Simulation summary

We ran r²SCAN on oxygen vacancy near the interface of silicon (111) with SiO2 (z = 2.2 Å into a-SiO2 (z = 0 at interface 2), bonding neighbors: 2 Si) (remark: one site in one model; the carrier is trapped on other atoms nearby; its rebonding leaves an atom further out short of a bond; the same calculation in HSE06 missed its lab check) and found that its effective correlation energy U for defect charge q = +1 is -0.89 eV. We ran RPBE on diffusion of the pair of substitutional S and a vacancy on Si sites along the coincidence interface of tetragonal MoSi2(110) with β-Si3N4(0001) (3:1 coincidence cell, rotation angle 29.9°, Si3N4 strained by 3.1% and 2.8%) (remark: the same calculation in r2SCAN missed its lab check; an idealized interface) and found that its defect formation energy at the boundary minus that of the same defect in bulk MoSi2 is -1.52 eV. When N on O's site next to Y on Hf's site in monoclinic HfO2 [P21/c] (charge +3, spin 1/2, on the O site with 3 Hf at a mean 2.08 Å, about C1 symmetry, nucleus: O with 1 N at 1.36 Å and 3 Hf at 2.26 to 2.36 Å, 1.36 Å from the atom with the most spin) is calculated with HSE, the l = 1 component of the spin population in the atom's PAW sphere is 0.083 electrons. When lutetium-doped HfO2 in the polar Pca2_1 phase, Lu on 6.25% of cation sites with compensating V_O on 1.56% of O sites (Hf30Lu2O63 SQS (one configuration), (001) film strained biaxially by 0%, collective polarization reversal, o-t-o path) is calculated with DFT-LDA (remark: not checked against measurements), the ΔEsw (switching barrier) is 63.7 meV per formula unit, the energy of the switched state relative to the initial state, with the dopant sites unchanged is 10.6 meV per formula unit and the Ps = ΔP/2 along the c axis is 52.3 μC/cm2.